{"formula": "NH2-covered α-cristobalite SiO2(101) (coverage 4.9 nm⁻²)", "case": "reaction N-H* + MgCp2 → N-Mg(C5H5)* + CpH (first ligand exchange), simulation box cross-sectional area: 1.63 nm2", "xc": "rev-vdW-DF2//r2SCAN+rVV10", "remark": "not checked against measurements; a ligand has slipped in that state; the surface is metastable, as it has a lower form", "pre-reaction adsorption energy (negative = energetically favorable) [eV]": -0.92}